First-principles data

Q: What does PBE+D3(BJ) give for hexagonal VBiSe4 [P-6m2, #187]?
A: The magnetic moment per atom is 0.2 μB per atom.

Q: What does PBE give for rhombohedral BiNaH6 [R-3, #148] ((0001) in-plane biaxial strain of -1.5%)?
A: The calculated energy gap is 0.0 eV.

Q: What does PET-MAD-S 1.6+D3(BJ) (machine-learned potential) give for tetragonal ZnSe [P4/nmm, #129] ((001) in-plane biaxial strain of +3%)?
A: The wavenumber of the lowest-lying optical phonon at the Brillouin zone centre (negative if imaginary) is 74.09 cm-1.

Q: What does LDA give for trigonal Ga2Sn2Te5 [P-3m1, #164]?
A: The volume per atom is 28 Å^3/atom.

Q: What does PBE give for orthorhombic Ag2SO4 [Fddd, #70] (at the lattice parameters of Na2SO4)?
A: The electron effective mass is 0.44 mₑ.

As measured, GaFe3 (Fm-3m) has an ordered moment of 1.5 μB (for Fe, 298 K, site A).
Task: estimate the PBE result for D03 GaFe3.
Answer: density of electronic states g(E) within roughly 0.2 eV on either side of the Fermi level 0.942 states/eV per atom, average Fermi velocity 2.537 10⁵ m/s, spin polarization near the Fermi level -46.04 % and highest spin moment of any atom 2.393 μB

Q: What does PBEsol give for hexagonal ordered W0.5Mo0.5O2 [P-6m2, #187] ((0001) in-plane biaxial strain of +2%) (remark: doubtful: the gap is so narrow that the bands may be crossed or inverted)?
A: The calculated energy gap is 0.0 eV.

Task: estimate the GLLB-SC result for triclinic SbTiNbO6 [P-1, #2].
Answer: calculated energy gap 3.6 eV